Task: estimate the DFT-HSE06 result for a neutral In-on-P antisite in AlIn3P4 in P-43m (32-atom cell).
Answer: computed gap between filled and empty levels 0.230 eV, net spin moment of the cell 2 μB and largest spin moment on one atom 0.143 μB

Task: estimate the DFT-HSE06 result for an O atom occupying a F lattice site in cubic perovskite NiKF$_3$ in Pm-3m, #221 (16.7% O) (remark: not the ground state).
Answer: computed gap between filled and empty levels 0.785 eV, net spin moment of the cell 5 μB and largest spin moment on one atom 1.916 μB

Q: What does DFT-PBEsol give for C substituting for Ge in GeSi5 in P-1 (1 in 4)?
A: The computed gap between filled and empty levels is 0.118 eV.

Q: What does PBE+D3(BJ) give for Sb$_2$STe$_2$ in P1, #1?
A: The computed gap between filled and empty levels is 0.152 eV.

Q: What does PBE+D3(BJ) give for a N atom occupying a S lattice site (site 1 of 3) in SnTiS$_3$Se in P3m1, #156 (under +1.6% of biaxial strain in the (0001) plane, 1 in 12)?
A: The computed gap between filled and empty levels is 0.000 eV.

Q: What does DFT-PBE give for a neutral Cu interstitial defect in Ga$_2$InAs$_3$ in P3m1, #156 (24-atom cell)?
A: The computed gap between filled and empty levels is 0.000 eV.

Q: What does DFT-r2SCAN give for a Bi atom occupying a Ti lattice site (site 2 of 2) in ordered Hf$_{0.25}$Ti$_{0.75}$O$_2$ in Immm, #71 (1 in 9)?
A: The computed gap between filled and empty levels is 0.000 eV.

Task: estimate the DFT-r2SCAN result for a neutral Ge vacancy defect (site 2 of 2) in ordered Si$_{0.5}$Ge$_{0.5}$ in P6$_3$mc, #186 (32-atom cell).
Answer: computed gap between filled and empty levels 0.000 eV

Q: What does DFT-PBE give for S substituting for As in PtAs2 in Pa-3 (6.25% S)?
A: The computed gap between filled and empty levels is 0.000 eV.

Q: What does HSE03 give for C substituting for P (next to 3 Al and 1 In) in In4AlP3As2 in R3m (16.7% C) (remark: doubtful: the moment doesn't fit the electron count, so bands are partly filled on this k-mesh)?
A: The computed gap between filled and empty levels is 0.000 eV, the net spin moment of the cell is 0.556 μB and the largest spin moment on one atom is 0.341 μB.

Q: What does DFT-r2SCAN give for substitutional B (site 2 of 2) in C in R-3m, #166 (1 in 64)?
A: The computed gap between filled and empty levels is 0.000 eV.

Task: estimate the DFT-PBE result for a Cd atom occupying a Ga lattice site in GaInPAs in R3m, #160 (25% Cd).
Answer: computed gap between filled and empty levels 0.000 eV

Q: What does DFT-PBEsol give for neutral interstitial Zn in ordered Cd$_{0.5}$Zn$_{0.5}$S in P3m1, #156 (36-atom cell)?
A: The computed gap between filled and empty levels is 0.667 eV.

Q: What does DFT-PBEsol give for Pb substituting for In (site 3 of 3) in In3Al3P5As in P3m1 (1 in 12) (remark: doubtful: the moment doesn't fit the electron count, so bands are partly filled on this k-mesh)?
A: The computed gap between filled and empty levels is 0.000 eV.

Q: What does r²SCANh+D4 give for an O atom occupying a Br lattice site in ordered CdCl$_{1.5}$Br$_{0.5}$ in P3m1, #156 (1 in 4)?
A: The computed gap between filled and empty levels is 2.273 eV, the net spin moment of the cell is 1 μB and the largest spin moment on one atom is 0.873 μB.

Task: estimate the DFT (LDA) result for SnPbSTe in R3m, #160.
Answer: computed gap between filled and empty levels 0.188 eV

Q: What does DFT-r2SCAN give for neutral Cu on the Ti site in AlCuTi in P3m1, #156 (27-atom cell) (remark: doubtful: the moment doesn't fit the electron count, so bands are partly filled on this k-mesh)?
A: The computed gap between filled and empty levels is 0.000 eV.

Q: What does mBJ give for a neutral Si vacancy defect in B20 RhSi (32-atom cell)?
A: The computed gap between filled and empty levels is 0.000 eV.

Q: What does DFT-PBE give for a neutral As vacancy defect (site 1 of 3) in Ga$_6$PAs$_3$Sb$_2$ in P3m1, #156 (36-atom cell)?
A: The computed gap between filled and empty levels is 0.000 eV.

Q: What does DFT-HSE06 give for a vanadium atom occupying a Ti lattice site in ordered Hf$_{0.5}$Ti$_{0.5}$O$_2$ in I-4m2, #119 (1 in 5)?
A: The computed gap between filled and empty levels is 2.728 eV, the net spin moment of the cell is 1 μB and the largest spin moment on one atom is 0.784 μB.

Task: estimate the PBE+D3(BJ) result for a neutral Cu interstitial defect in alpha-GaGeTe (24-atom cell).
Answer: computed gap between filled and empty levels 0.000 eV

Q: What does rVV10 give for Ga substituting for Ge (site 3 of 5) in Ge5Si11 in Pm (1 in 10)?
A: The computed gap between filled and empty levels is 0.000 eV.

Q: What does DFT (LDA) give for SnIn$_7$Sb$_6$As$_2$ in Cm, #8 (far pair)?
A: The computed gap between filled and empty levels is 0.000 eV.

Q: What does DFT-r2SCAN give for ordered Sn$_{0.25}$Ge$_{0.125}$Si$_{0.625}$ in Cm, #8?
A: The computed gap between filled and empty levels is 0.101 eV.

Task: estimate the DFT-r2SCAN result for a Pb atom occupying an In lattice site in CuPt-ordered In$_{0.5}$Ga$_{0.5}$As in R3m, #160 (1 in 7).
Answer: computed gap between filled and empty levels 0.000 eV

Task: estimate the DFT-PBEsol result for HgSnCO in R3m.
Answer: computed gap between filled and empty levels 0.000 eV

Q: What does PBE0@PBE give for a F atom occupying an O lattice site (site 2 of 3) in PdLi$_2$P$_2$O$_7$ in Imma, #74 (1 in 14)?
A: The computed gap between filled and empty levels is 2.112 eV, the net spin moment of the cell is 1 μB and the largest spin moment on one atom is 0.698 μB.

Task: estimate the rev-vdW-DF2 result for InGa3Te4 in P3m1.
Answer: computed gap between filled and empty levels 0.144 eV

Q: What does DFT-r2SCAN give for an Al atom occupying a Si lattice site in ordered Si$_{0.5}$Sn$_{0.25}$Ge$_{0.25}$ in P-4m2, #115 (6.25% Al)?
A: The computed gap between filled and empty levels is 0.000 eV.

Task: estimate the DFT-PBEsol result for a Si atom occupying an As lattice site (site 3 of 3) in Ga$_3$PAs$_2$ in Pmm2, #25 (1 in 8).
Answer: computed gap between filled and empty levels 0.000 eV

Q: What does DFT-PBEsol give for a Cu atom occupying a Cd lattice site (next to 4 Se) in Cd$_3$HgS$_2$Se$_2$ in P3m1, #156 (1 in 12) (remark: doubtful: the moment doesn't fit the electron count, so bands are partly filled on this k-mesh)?
A: The computed gap between filled and empty levels is 0.000 eV.

Task: estimate the DFT-PBE result for a Li atom occupying a Na lattice site in V$_2$NaO$_4$ in P2/m, #10 (1 in 4).
Answer: computed gap between filled and empty levels 0.016 eV